Compound	Symmetry	System	Theory	Volume per atom [Å³ per atom]
Pb5Se4Te	I4/mmm	-	DFT-PBEsol	29.5
Ga5N3As2	R3m	at 2.5 GPa	DFT-r2SCAN	15.1
Zn3InAlSe3S3	P1	-	DFT-PBEsol	22.6
CaLaPdZn2	Imm2	ε_biax = +1.2% in the (100) plane	DFT-PBEsol	22.0